Calculated properties

At the revPBE+D3(BJ) level, GaAgK₂H₆ [#225] (at p = 3 GPa) shows a density of states within about 0.2 eV of the Fermi energy of 0.094 states/eV per atom. At the DFT-PBEsol level, PdNa₂C₂ [#164] (at p = 5 GPa) shows a mh* (harmonic average over directions) of 1.621 m_0. At the MACE-MPA-0 (machine-learned potential) level, NiPdCo₂ [#187] (remark: without LO-TO splitting) shows a maximum zone-center phonon frequency (no LO-TO splitting) of 251 cm-1. According to DFT-PBE, aluminum niobate [#113] has an average electron effective mass of 2.34 m_0. At the WC level, cristobalite-type boron phosphate [#82] shows a calculated band gap of 7.34 eV. According to DFT-r2SCAN, TaW₂ [#164] (in the unit cell of W₂Mo) (remark: doubtful) has an average electron speed at the Fermi level of 7.932 10⁵ m/s. At the CHGNet 0.3.0 (machine-learned potential) level, ordered Sn₀.₅Si₀.₅O₂ [#65] shows a frequency of the lowest Γ-point optical mode (negative values denote imaginary frequencies) of 118.2 cm-1. According to LDA+U, CrMnBa₂O₆ [#123] (remark: not the ground state) has a density of states within about 0.2 eV of the Fermi energy of 0.434 states/eV per atom, a spin polarization near EF of 98.48 % and a largest local magnetic moment (spin contribution) of 3.060 Bohr magnetons. At the TPSS level, Pd2NiCd [Pmm2] (spins ferromagnetic) shows a total magnetic moment per atom of 0.09 Bohr magnetons per atom. At the vdW-DF-cx level, Bi₆LiSe₈ [#148] shows a ΔEf of -0.35 eV atom⁻¹. At the DFT-r2SCAN level, thallium [#194] ((0001) plane strained biaxially by +1%, remaining dimensions unchanged) (remark: doubtful: the k-mesh, or the interpolation on it, may be too coarse; without LO-TO splitting) shows a maximum zone-center phonon frequency (no LO-TO splitting) of 82 cm-1. At the DFT-PBEsol level, AlIn₃N₂Sb₂ [#25] (-0.8% axial strain in the [010] direction) shows a lattice constant a of 3.299 Å, a lattice constant b of 4.255 Å, a c-axis lattice parameter of 12.47 Å, a D_calc of 6.099 g/cm³, an average nearest-neighbor distance of 2.265 Å and a minimum first-shell distance around Sb of 2.696 Å. According to DFT-r2SCAN, Nb₂Al₂Mg₃BaO₁₂ [#107] has a D_calc of 4.133 g/cm³, an average nearest-neighbor distance of 1.928 Å, a lattice constant a of 5.308 Å, a c-axis lattice parameter of 18.32 Å and a ⟨d⟩ from the Mg site to its 12 NNs of 2.703 Å. According to DFT-PBEsol, mercuric sulfate [#31] has an arithmetic mean of the Voigt and Reuss shear moduli of 19.37 GPa and a Young's modulus (Voigt–Reuss–Hill average) of 52.80 GPa. At the PET-MAD-S 1.6 (machine-learned potential) level, NbVLi₂O₆ [#146] shows a second-order elastic constant C44 of 35.51 GPa. According to HSE06@PBE, ordered W₀.₅Mo₀.₅O₃ [#139] (+1.5% equibiaxial strain in (100)) has a calculated band gap of 1.89 eV. At the DFT (LDA) level, ZnSn₂CdO₄ [#25] (at p = 6 GPa) shows a cell volume per atom of 13.8 Å^3/atom. At the PBE+D3(BJ) level, ordered Cd₀.₅Hg₀.₅Se [#115] (-0.5% equibiaxial strain in (001)) shows a cell volume per atom of 29.1 Å^3/atom. According to DFT-r2SCAN, Nb₂TaHfN₄ [#156] has a density of states within about 0.2 eV of the Fermi energy of 0.190 states/eV per atom. According to DFT-PBEsol, AlFe₂Mn [#139] (at p = 6 GPa) has a largest local magnetic moment (spin contribution) of 2.097 Bohr magnetons. At the r2SCAN+rVV10 level, PdZrGe₂Si₂ [#5] shows a ΔEf of -0.16 eV atom⁻¹. At the PET-OMat-S+D3(BJ) (machine-learned potential) level, AsPN₂Cl₄ [#8] (remark: without LO-TO splitting) shows a maximum zone-center phonon frequency (no LO-TO splitting) of 1080 cm-1. According to DFT-PBEsol, ZrTiSi₂O₈ [#82] has a calculated band gap of 2.40 eV. According to DFT (LDA), VWS3Se [P3m1] has a density of states within about 0.2 eV of the Fermi energy of 0.535 states/eV per atom, a largest local magnetic moment (spin contribution) of 0.000 Bohr magnetons and a spin polarization near EF of -16.82 %. According to WC, IrNiCuAl [P4mm] has a calculated band gap of 0.00 eV. At the DFT-PBE level, Bi₄V₅Sb₅ [#85] shows a cell volume per atom of 21.8 Å^3/atom. According to MACE-MPA-0 (machine-learned potential), HfSnO4 [P-4m2] (on the lattice of HfTiO4) has a second-order elastic constant C11 of 435.1 GPa, a second-order elastic constant C12 of 324.2 GPa, a second-order elastic constant C13 of 114.0 GPa, a second-order elastic constant C33 of 317.3 GPa and a second-order elastic constant C44 of -76.79 GPa. According to DFT-PBEsol, AuIrLi [#74] (-2.4% axial strain in the [100] direction) has a cell volume per atom of 17.0 Å^3/atom. At the DFT-PBEsol level, aluminum tantalate [#12] (-0.75% axial strain in the [010] direction) (remark: doubtful) shows an average electron effective mass of 1.22 m_0. According to DFT-PBE, ordered Ge₂.₅Si₀.₅N₄ [#6] (+2.25% [010] uniaxial strain, lateral dimensions fixed) has an average nearest-neighbor distance of 1.831 Å, a minimum first-shell distance around Si of 1.752 Å and a maximum distance from Si to its first-shell neighbors of 1.818 Å. According to rev-vdW-DF2, hexagonal boron nitride (remark: doubtful) has a mh* (harmonic average over directions) of 0.967 m_0. According to DFT-PBEsol, AlScLa₂O₆ [#123] (at p = 6 GPa) has a cell volume per atom of 11.6 Å^3/atom.